{"compound": "bare diamond(001) (2×1) surface", "system": "neutral P atom on C's site, A = 1.01 nm² per surface cell", "method": "r²SCAN+rVV10", "remark": "a carrier lies partly on the slab's underside; its electronic state is in doubt; the reference's carrier lies at the surface, so it depends on that one's depth", "Bader charge of the P atom (in the fourth atomic layer (under a dimer row)) [e]": 3.24, "Bader charge of the P atom (in the ninth atomic layer) [e]": 3.22}